First-principles data

LaSe2 (C2/m)
functional: DFT-r2SCAN
static k value: 18

CaPtAgGe2 (I-4m2)
functional: SevenNet-0 (machine-learned potential)
remark: without LO-TO splitting
maximum zone-center phonon frequency (no LO-TO splitting): 209 1/cm

hexagonal LaFBr2 (P63/mmc), -0.75% uniaxial strain along [11-20]
functional: rVV10
average volume per atom: 27 A^3/atom

SiNH6F (R3m)
functional: HSE06+D3
calculated minimum direct band gap: 6.641 eV

rhombohedral RhNaBr6 (R-3)
functional: DFT-HSE06
formation energy per atom: -0.6 eV/atom

trigonal TaTiN2 (P-3m1)
functional: PET-OMAD-S (machine-learned potential)
bulk elastic modulus: 285 GPa

Ga2Te5 (I4/m)
functional: DFT-PBEsol
remark: without LO-TO splitting
maximum zone-center phonon frequency (no LO-TO splitting): 227 1/cm

TaVIr2O8 (Immm)
functional: LDA+SOC
average DOS within approximately ±0.4 eV of the Fermi level: 0.526 states/eV per atom
largest local spin magnetic moment μ_spin: 0.020 μB